Computed values

crystal	space group	system	functional	result
ScRhPtIn (100) surface	I-4m2	8.5-Å-thick slab	DFT (r2SCAN)	mean nearest-neighbour distance 2.704 Å; extent of the slab's atomic coordinates along the surface normal 7.170 Å; min. internuclear distance 2.554 Å
CoAg	P3m1	(11-20) surface, 4.0 Å film	DFT (r2SCAN)	mean nearest-neighbour distance 2.481 Å; extent of the slab's atomic coordinates along the surface normal 2.921 Å; min. internuclear distance 2.185 Å
Cs2PbZn2S4 (010) surface	C2/m	4.0-Å-thick slab	hybrid DFT (HSE06)	mean nearest-neighbour distance 2.540 Å; extent of the slab's atomic coordinates along the surface normal 2.663 Å; min. internuclear distance 2.216 Å
La5AgIn4 (110) surface	P4/mmm	10.4-Å-thick slab	DFT (r2SCAN)	mean nearest-neighbour distance 3.294 Å; extent of the slab's atomic coordinates along the surface normal 8.405 Å; min. internuclear distance 3.116 Å
Ag3O4 (010) surface	P2_1/c	13.8-Å-thick slab	DFT (r2SCAN)	mean nearest-neighbour distance 2.022 Å; extent of the slab's atomic coordinates along the surface normal 12.43 Å; min. internuclear distance 1.989 Å
Ni2GaSi (110) surface	P4/mmm	5.9-Å-thick slab	DFT (r2SCAN)	mean nearest-neighbour distance 2.376 Å; extent of the slab's atomic coordinates along the surface normal 4.118 Å; min. internuclear distance 2.292 Å
VMoN2 (11-20) surface	P-6m2	4.2-Å-thick slab	DFT (r2SCAN)	mean nearest-neighbour distance 1.994 Å; extent of the slab's atomic coordinates along the surface normal 2.624 Å; min. internuclear distance 1.941 Å
CuBSe2 (010) surface	Pna2_1	3.7-Å-thick slab	hybrid DFT (HSE06)	mean nearest-neighbour distance 2.040 Å; extent of the slab's atomic coordinates along the surface normal 2.856 Å; min. internuclear distance 1.928 Å
ordered GeS1.5Te0.5	-	2D slab	DFT (r2SCAN)	mean nearest-neighbour distance 2.460 Å; thickness between the outermost atoms 3.801 Å; lattice parameter along the a axis 3.454 Å; unit-cell edge length b 12.37 Å; average distance d_avg from Te to the 3 nearest atoms 2.800 Å
ordered NbAs0.5P0.5 (010) surface	Imm2	5.1-Å-thick slab	DFT (r2SCAN)	mean nearest-neighbour distance 2.498 Å; extent of the slab's atomic coordinates along the surface normal 3.346 Å; min. internuclear distance 2.355 Å
WCo8	I4/mmm	(001) surface, 7.0 Å film	DFT (PBEsol)	mean nearest-neighbour distance 2.384 Å; extent of the slab's atomic coordinates along the surface normal 5.203 Å; min. internuclear distance 2.374 Å
Sn2Te5 (100) surface	C2/m	5.8-Å-thick slab	hybrid DFT (HSE06)	mean nearest-neighbour distance 2.820 Å; extent of the slab's atomic coordinates along the surface normal 3.074 Å; min. internuclear distance 2.726 Å
Fe3CoNi	P4mm	(110) surface, 6.9 Å film	DFT (PBEsol)	mean nearest-neighbour distance 2.419 Å; extent of the slab's atomic coordinates along the surface normal 5.437 Å; min. internuclear distance 2.367 Å
ordered Hf0.8Zr0.2Se2	C2/m	2D slab, number of layers: 1	HSE06+D3	mean nearest-neighbour distance 2.664 Å; thickness between the outermost atoms 3.123 Å; lattice parameter along the a axis 6.494 Å; unit-cell edge length b 18.75 Å
PbCdSe2 (10-10) surface	P6_3mc	3.7-Å-thick slab	DFT (r2SCAN)	mean nearest-neighbour distance 2.656 Å; extent of the slab's atomic coordinates along the surface normal 1.365 Å; min. internuclear distance 2.582 Å
La6In2N	-	(111) thin film, about 12 Å thick, orientation given in the ordered crystal's axes, with thallium in place of the outermost indium	DFT (PBEsol)	mean nearest-neighbour distance 2.697 Å; thickness between the outermost atoms 8.740 Å; distance from a substituted site to the nearest host atom in the film 3.503 Å
C14 Laves phase YbCd2 (10-10) surface	-	15.4-Å-thick slab	DFT (r2SCAN)	mean nearest-neighbour distance 3.060 Å; extent of the slab's atomic coordinates along the surface normal 14.15 Å; min. internuclear distance 2.880 Å
Sc6NiZn5 (010) surface	Cmmm	6.9-Å-thick slab	DFT (r2SCAN)	mean nearest-neighbour distance 2.807 Å; extent of the slab's atomic coordinates along the surface normal 4.732 Å; min. internuclear distance 2.786 Å
Al2SiS (110) surface	I-42d	11.7-Å-thick slab	hybrid DFT (HSE06)	mean nearest-neighbour distance 2.378 Å; extent of the slab's atomic coordinates along the surface normal 10.68 Å; min. internuclear distance 2.311 Å
YRu2 (10-10) surface	P6_3/mmc	4.5-Å-thick slab	DFT (r2SCAN)	mean nearest-neighbour distance 2.618 Å; extent of the slab's atomic coordinates along the surface normal 3.289 Å; min. internuclear distance 2.281 Å
Nb2Co2In (100) surface	P4/mbm	3.5-Å-thick slab	DFT (r2SCAN)	mean nearest-neighbour distance 2.587 Å; extent of the slab's atomic coordinates along the surface normal 2.290 Å; min. internuclear distance 2.518 Å
BaCaNi4Ge2 (11-20) surface	P-6m2	6.1-Å-thick slab	DFT (r2SCAN)	mean nearest-neighbour distance 2.482 Å; extent of the slab's atomic coordinates along the surface normal 5.122 Å; min. internuclear distance 2.290 Å
Cu2GeSe3 (100) surface	Cmc2_1	17.5-Å-thick slab	hybrid DFT (HSE06)	mean nearest-neighbour distance 2.367 Å; extent of the slab's atomic coordinates along the surface normal 15.86 Å; min. internuclear distance 2.321 Å
MnPd8 (110) surface	I4/mmm	11.6-Å-thick slab	DFT (PBEsol)	mean nearest-neighbour distance 2.685 Å; extent of the slab's atomic coordinates along the surface normal 9.552 Å; min. internuclear distance 2.665 Å
Y2Pt6P (0001) surface	R-3m	17.0-Å-thick slab	DFT (r2SCAN)	mean nearest-neighbour distance 2.483 Å; extent of the slab's atomic coordinates along the surface normal 14.68 Å; min. internuclear distance 2.340 Å
NbCoB2 (010) surface	Pnma	7.9-Å-thick slab	DFT (r2SCAN)	mean nearest-neighbour distance 1.972 Å; extent of the slab's atomic coordinates along the surface normal 6.378 Å; min. internuclear distance 1.756 Å
Ag8In (001) surface	I4/mmm	6.2-Å-thick slab	DFT (r2SCAN)	mean nearest-neighbour distance 2.882 Å; extent of the slab's atomic coordinates along the surface normal 4.385 Å; min. internuclear distance 2.867 Å
Ti3MoCu2 (110) surface	P4/mmm	6.7-Å-thick slab	DFT (r2SCAN)	mean nearest-neighbour distance 2.582 Å; extent of the slab's atomic coordinates along the surface normal 4.419 Å; min. internuclear distance 2.526 Å
Zr6Fe7	R-3m	(10-11) surface, 4.2 Å film	DFT (PBEsol)	mean nearest-neighbour distance 2.452 Å; extent of the slab's atomic coordinates along the surface normal 3.827 Å; min. internuclear distance 2.266 Å
ZnMoF6 (11-20) surface	R-3	7.8-Å-thick slab	DFT (r2SCAN)	mean nearest-neighbour distance 1.920 Å; extent of the slab's atomic coordinates along the surface normal 7.228 Å; min. internuclear distance 1.852 Å
Rh3Sn4	-	(100) thin film, around 12 angstroms thick, outermost rhodium swapped out for copper	DFT (PBEsol)	mean nearest-neighbour distance 2.612 Å; thickness between the outermost atoms 10.88 Å; distance from a substituted site to the nearest host atom in the film 2.556 Å
Mg2Co3Ga	-	(10-10) film, about 8 Å thick (on the ordered crystal's own axes), with Cu for the outermost Co	DFT (PBEsol)	mean nearest-neighbour distance 2.464 Å; thickness between the outermost atoms 7.183 Å; distance from a substituted site to the nearest host atom in the film 2.425 Å